First-principles data

Pd4Ag5 [C2/m, No. 12], point defect In_Pd (next to 8 Ag and 4 Pd), 1 out of 16 by r²SCAN → substitution energy E_sub -0.96 eV
SnGe4Si [Cm, No. 8] by MACE-MPA-0 (machine-learned potential) → softest optical mode frequency at q = 0 (negative if unstable) 73.07 cm^-1
InGaAlSb3 [Cm, No. 8] by r²SCAN → a 14.73 Å, b lattice parameter 4.441 Å, c-axis lattice parameter 6.290 Å
Pb3Sn2S2Se3 [R3m, No. 160] by PET-MAD-S 1.6 (machine-learned potential) → formation energy -0.58 eV/atom
NbSe2Cl2 [P-1], sheet, 1 layer by rVV10 → cleavage energy Ecl 0.31 J/m2
L12 TiIr3 [Pm-3m, No. 221], (311)-oriented surface, 3.5 Å thick layer by PET-MAD-S 1.6 (machine-learned potential) → surface energy per unit area 3.21 J/m2
ScRuCoP2 [I-4m2, No. 119], (100)-oriented surface, 3.8 Å thick layer by GGA-PBEsol (remark: doubtful) → electronic density of states near the Fermi level (within about 0.2 eV) 0.440 states/eV per atom
GeSbTe3 [R3m, No. 160], 2D form, 1 layer thick by r²SCAN+rVV10 → nearest-neighbor distance averaged over all atoms 2.914 Å, thickness d from the bottommost to the topmost atom 7.312 Å, a 4.078 Å
Mg2Pd2Ga3, (001) film, about 12 Å thick (on the ordered crystal's own axes), with Al for the outermost Ga by LDA → work function 3.82 eV
ZrCo4Ge6 [I-42m, No. 121], (100)-oriented surface, 9.2 Å thick layer by HSE → electronic density of states near the Fermi level (within about 0.2 eV) 0.308 states/eV per atom
Mo2SeTe3 [Cm], sheet, 3 layers by r²SCAN+rVV10 → electron effective mass m* 0.68 m0
SrZrSe3 [Pnma], (010) surface, 7.9 Å film by r²SCAN → EA 3.91 eV